Calculated properties

r2SCAN run on Ni3Ir (space group Pnma) finished: elongation of the equilibrium shape = 1.01, flatness of the equilibrium shape = 1, share of the equilibrium shape on its main form of face = 22 %, mean surface energy of the equilibrium shape = 2.40 J/m², formation energy of a 5 nm particle = 0.226 eV per atom, sphericity of the equilibrium shape = 0.95
r2SCAN+rVV10 run on cubic pyrochlore cadmium pyroniobate finished: density = 6.25 g/cm³, energy above competing phases = 13 meV/atom, cohesive energy = 5.68 eV/atom [measured: density = 6.28 g/cm³ (cubic, 298 K)]